CuGeP2 (I-42d) by MACE-MPA-0 (machine-learned potential) => mean atomic volume 19.2 A^3/atom
AgSr4 (Pm-3m) by WC => mean atomic volume 43.6 A^3/atom